Compound, Space group, Method, Result
Zr2Mo3WO16, P1, r²SCAN, D_calc 5.258 g/cm3; average distance from each atom to its closest neighbor 1.834 Å; lattice parameter a 6.991 Å; unit-cell parameter b 6.997 Å; unit cell dimension c 7.490 Å; mean Mo–neighbor distance (5 nearest neighbors) 1.877 Å
Pt2 Se1 Te1, "P-6m2, hexagonal", r²SCAN, D_calc 12.18 g/cm3; average distance from each atom to its closest neighbor 2.745 Å; mean Te–neighbor distance (6 nearest neighbors) 2.758 Å; mean Se–neighbor distance (6 nearest neighbors) 2.741 Å
As1 Ba2 Sb1, "Cm, monoclinic", r²SCAN, D_calc 5.274 g/cm3; average distance from each atom to its closest neighbor 3.014 Å; mean nearest-neighbour (NN) separation for antimony 2.690 Å; mean nearest-neighbour (NN) separation for arsenic 2.690 Å
Al2 Ni1 Pd11 Ta2, "I4/mmm, tetragonal", r²SCAN, D_calc 11.66 g/cm3; average distance from each atom to its closest neighbor 2.718 Å; lattice parameter a 5.494 Å; unit cell dimension c 15.53 Å; mean Pd–neighbor distance (12 nearest neighbors) 2.749 Å; mean Ni–neighbor distance (12 nearest neighbors) 2.718 Å
Ag2ZnZrSe4, Fmm2, GGA-PBEsol, D_calc 5.600 g/cm3; average distance from each atom to its closest neighbor 2.505 Å; mean Ag–neighbor distance (4 nearest neighbors) 2.598 Å
Al1 B2 Bi1 O6, "C2, monoclinic", GGA-PBEsol, D_calc 4.168 g/cm3; average distance from each atom to its closest neighbor 1.481 Å; lattice parameter a 7.321 Å; unit-cell parameter b 5.729 Å; unit cell dimension c 6.981 Å; conventional-cell β 105.8 deg
Hf3 N4 Zr1, "C2/c, monoclinic", r²SCAN, D_calc 12.18 g/cm3; average distance from each atom to its closest neighbor 2.239 Å; lattice parameter a 6.410 Å; unit-cell parameter b 12.82 Å; unit cell dimension c 5.540 Å; conventional-cell β 125.2 deg
Cs1 O8 Rb1 Se2 Sr1, "R3m, rhombohedral", HSE, D_calc 4.303 g/cm3; average distance from each atom to its closest neighbor 1.896 Å; lattice parameter a 5.880 Å; unit cell dimension c 22.89 Å; mean Rb–neighbor distance (10 nearest neighbors) 3.135 Å; mean Cs–neighbor distance (10 nearest neighbors) 3.145 Å
Cu1 Hf1 Ir2 Zr2, "C2/m, monoclinic", r²SCAN, D_calc 12.82 g/cm3; average distance from each atom to its closest neighbor 2.818 Å; lattice parameter a 9.127 Å; unit-cell parameter b 6.678 Å; unit cell dimension c 7.242 Å; conventional-cell β 108.3 deg
Nb3 Ta3 W1, "Cm, monoclinic", r²SCAN, D_calc 13.48 g/cm3; average distance from each atom to its closest neighbor 2.814 Å; lattice parameter a 10.37 Å; unit-cell parameter b 3.273 Å; unit cell dimension c 7.377 Å; conventional-cell β 98.39 deg
Ag1 B2 S6 Sr2, "C2/m, monoclinic", r²SCAN, D_calc 3.473 g/cm3; average distance from each atom to its closest neighbor 2.084 Å; unit-cell parameter b 6.221 Å; unit cell dimension c 7.227 Å; conventional-cell β 114.5 deg; mean Sr–neighbor distance (14 nearest neighbors) 3.415 Å
Nb6 S1 Te1, "Pm-3, cubic", r²SCAN, D_calc 8.619 g/cm3; average distance from each atom to its closest neighbor 2.639 Å; lattice parameter a 5.170 Å; mean Te–neighbor distance (12 nearest neighbors) 2.897 Å; mean S–neighbor distance (12 nearest neighbors) 2.883 Å
Ge3 La2 Pt2 Si1, "Amm2, orthorhombic", r²SCAN, D_calc 9.115 g/cm3; average distance from each atom to its closest neighbor 2.666 Å; lattice parameter a 4.384 Å; unit-cell parameter b 4.426 Å; unit cell dimension c 17.16 Å; mean Si–neighbor distance (3 nearest neighbors) 2.462 Å
Hf2 O8 Ti1 Zr1, "I-4, tetragonal", r²SCAN, D_calc 7.884 g/cm3; average distance from each atom to its closest neighbor 1.974 Å; lattice parameter a 5.023 Å; unit cell dimension c 10.42 Å; mean Hf–neighbor distance (4 nearest neighbors) 2.111 Å; mean Ti–neighbor distance (4 nearest neighbors) 1.851 Å
Ba4Hg2AsP3, Cm, HSE, D_calc 5.983 g/cm3; average distance from each atom to its closest neighbor 2.886 Å; lattice parameter a 17.18 Å; unit-cell parameter b 4.498 Å; unit cell dimension c 8.033 Å; conventional-cell β 90.22 deg
Ir1 Pb2 Sn2, "Pnc2, orthorhombic", r²SCAN, D_calc 11.13 g/cm3; average distance from each atom to its closest neighbor 2.804 Å; lattice parameter a 5.894 Å; unit-cell parameter b 6.546 Å; unit cell dimension c 6.526 Å; mean Sn–neighbor distance (2 nearest neighbors) 2.747 Å
Co2 Ga2 Hf2 Ir1 Rh1, "P-4m2, tetragonal", GGA-PBEsol, D_calc 13.18 g/cm3; average distance from each atom to its closest neighbor 2.646 Å; mean Rh–neighbor distance (8 nearest neighbors) 2.644 Å; mean Ir–neighbor distance (8 nearest neighbors) 2.655 Å
Pd3 Pt1 Se6 Te2, "P1, triclinic", r2SCAN+D3(BJ), D_calc 8.187 g/cm3; average distance from each atom to its closest neighbor 2.547 Å; lattice parameter a 6.283 Å; unit-cell parameter b 6.292 Å; unit cell dimension c 7.620 Å; mean Te–neighbor distance (3 nearest neighbors) 2.655 Å
C2 Ge2 Si7 Sn1, "Cm, monoclinic", GGA-PBEsol, D_calc 3.864 g/cm3; average distance from each atom to its closest neighbor 2.121 Å; lattice parameter a 13.76 Å; unit-cell parameter b 3.603 Å; unit cell dimension c 8.749 Å; conventional-cell β 106.2 deg
Ge1 Mg4 O8 Si1, "P3m1, trigonal", HSE, D_calc 3.603 g/cm3; average distance from each atom to its closest neighbor 1.800 Å; lattice parameter a 5.977 Å; unit cell dimension c 4.856 Å; mean Si–neighbor distance (4 nearest neighbors) 1.644 Å; mean Ge–neighbor distance (4 nearest neighbors) 1.761 Å
Ag3 Cu3 Hg1 Pt1, "Pmmm, orthorhombic", r²SCAN, D_calc 12.32 g/cm3; average distance from each atom to its closest neighbor 2.742 Å; lattice parameter a 3.929 Å; unit-cell parameter b 4.005 Å; unit cell dimension c 7.793 Å; mean Hg–neighbor distance (12 nearest neighbors) 2.801 Å
Br2 Cl2 Mn1 Na2, "Pmm2, orthorhombic", r²SCAN, D_calc 2.979 g/cm3; average distance from each atom to its closest neighbor 2.671 Å; lattice parameter a 3.913 Å; unit-cell parameter b 11.46 Å; unit cell dimension c 8.245 Å; mean Na–neighbor distance (6 nearest neighbors) 2.863 Å
CaTa2NbO8, Cm, r²SCAN, D_calc 5.991 g/cm3; average distance from each atom to its closest neighbor 1.948 Å; lattice parameter a 13.20 Å; unit-cell parameter b 3.911 Å; unit cell dimension c 6.933 Å; conventional-cell β 105.3 deg
Ag8 Cu2 Mn1, "C2/m, monoclinic", GGA-PBEsol, D_calc 10.15 g/cm3; average distance from each atom to its closest neighbor 2.725 Å; lattice parameter a 14.19 Å; unit-cell parameter b 3.983 Å; unit cell dimension c 6.316 Å; conventional-cell β 106.7 deg
Cd1 Hg1 S1 Te3 Zn2, "Amm2, orthorhombic", GGA-PBEsol, D_calc 6.228 g/cm3; average distance from each atom to its closest neighbor 2.552 Å; lattice parameter a 4.341 Å; unit-cell parameter b 8.587 Å; unit cell dimension c 12.28 Å; mean Hg–neighbor distance (4 nearest neighbors) 2.754 Å
Cu4 In4 S3 Se5, "Imm2, orthorhombic", r²SCAN, D_calc 5.372 g/cm3; average distance from each atom to its closest neighbor 2.390 Å; lattice parameter a 8.081 Å; unit-cell parameter b 8.112 Å; unit cell dimension c 11.36 Å; mean S–neighbor distance (4 nearest neighbors) 2.408 Å
Cd2 In3 P3 Se3 Zn1, "Cm, monoclinic", GGA-PBEsol, D_calc 5.180 g/cm3; average distance from each atom to its closest neighbor 2.479 Å; lattice parameter a 7.223 Å; unit-cell parameter b 12.52 Å; unit cell dimension c 7.248 Å; conventional-cell β 109.4 deg
Al4 Cu1 Mo8 Nb2 Pt1, "Cm, monoclinic", r²SCAN, D_calc 8.917 g/cm3; average distance from each atom to its closest neighbor 2.523 Å; lattice parameter a 9.783 Å; unit-cell parameter b 9.849 Å; unit cell dimension c 7.053 Å; conventional-cell β 133.7 deg
Cd2Zn2TeS3, Cm, GGA-PBEsol, D_calc 5.008 g/cm3; average distance from each atom to its closest neighbor 2.436 Å; lattice parameter a 27.80 Å; unit-cell parameter b 4.066 Å; unit cell dimension c 7.023 Å; conventional-cell β 104.6 deg
ZrFeNiPd3, R3m, r²SCAN, D_calc 9.424 g/cm3; average distance from each atom to its closest neighbor 2.616 Å; lattice parameter a 5.196 Å; unit cell dimension c 11.87 Å; mean Ni–neighbor distance (6 nearest neighbors) 2.483 Å; mean Pd–neighbor distance (6 nearest neighbors) 2.559 Å
V2SeS3H2, Pm, r2SCAN+D3(BJ), D_calc 4.280 g/cm3; average distance from each atom to its closest neighbor 2.106 Å; lattice parameter a 5.456 Å; unit-cell parameter b 3.152 Å; unit cell dimension c 6.550 Å; conventional-cell β 106.0 deg
Sr3LaMgIn3, R3m, r²SCAN, D_calc 4.826 g/cm3; average distance from each atom to its closest neighbor 3.468 Å; lattice parameter a 5.714 Å; unit cell dimension c 28.13 Å; mean La–neighbor distance (8 nearest neighbors) 3.507 Å; mean Sr–neighbor distance (8 nearest neighbors) 3.505 Å